At the MACE-MPA-0 (machine-learned potential) level, orthorhombic AlPt₄Sc₂Ge in Amm2 shows a K_0 of 153 GPa.